r2SCAN + spin-orbit coupling predicts that tetragonal CsRbCa$_2$As$_2$ [P4mm, tetragonal] has a spin-splitting energy ΔE (VB) of 0.00 meV, a valence-band spin-splitting constant of 0.07 eV Å and a conduction-band spin splitting of 0.00 meV.
hybrid DFT (HSE06) gives orthorhombic K$_2$ReN$_3$ [Cmcm, orthorhombic] a theoretical electronic band gap of 1.42 eV.
DFT (r2SCAN) predicts that monoclinic Na$_3$Cd$_2$AuO$_6$ [C2/m, monoclinic] has a theoretical electronic band gap of 1.78 eV.
DFT (r2SCAN) predicts that orthorhombic Dy$_2$Ni$_3$B$_6$ [Cmmm, orthorhombic] (remark: metallic, and in good metals electrons carry most of the heat) has a B/G ratio of 1.34, a longitudinal sound velocity v$_L$ of 6.96 km/s, a shear-wave speed c$_s$ of 4.25 km/s, a Debye-averaged speed of sound of 4.70 km/s, a Debye temperature (Θ$_D$) of 640 K and a minimum lattice thermal conductivity κ$_{min}$ of 1.8 W m⁻¹ K⁻¹.